When a free-standing (010) film of 6 cation layers cut from monoclinic (P21/c) HfO2 (with 2 × (O added as a peroxide) on each face per 26 Å² cell) is calculated with r2SCAN+rVV10 (remark: not checked against measurements), the mean cation Bader charge in cation layer 1 (counted from the surface, mean of both faces) is 2.63 e, the mean cation Bader charge in cation layer 2 (counted from the surface, mean of both faces) is 2.65 e and the mean cation Bader charge in cation layer 3 (counted from the surface, mean of both faces) is 2.65 e. We ran rev-vdW-DF2 on the reaction Ni(dmap)* → Ni(CH3N(CH3)CH2C(CH3)O)* + H* on Al/Ni-terminated NiAl(110) (dmap: 1-dimethylamino-2-propoxide) (remark: the barrier may be too low, as DFT didn't follow the whole path) and found that its C-H distance in the transition state (breaking bond) is 1.60 Å, its magnitude of the transition state's imaginary frequency (rigid slab) is 784 cm-1, its net Bader charge on the adsorbate in the transition state is -0.97 e and its zero-point correction to the forward barrier is -0.19 eV. We ran r²SCAN on the (0001) I1 intrinsic stacking fault in gallium mononitride (GaN) [P6_3mc] (n-type, carrier concentration 2×10²⁰ cm⁻³) (remark: not checked against measurements) and found that its fault energy is 23.1 mJ/m². We ran PBEsol on HSE06 geometries on a complex of H in an interstitial position and substitutional N in diamond (carbon) (charge +1, spin 1/2, about C3v symmetry, nucleus: C with 4 C at 1.51 to 1.55 Å, 4.3 Å from the atom with the most spin, mean of 3 alike) and found that its isotropic ¹³C hyperfine coupling a is 5.12 MHz, its axial ¹³C hyperfine coupling b (A∥ = a + 2b) is 0.73 MHz and its net spin on the atom (in its Voronoi cell) is 0.005 electrons.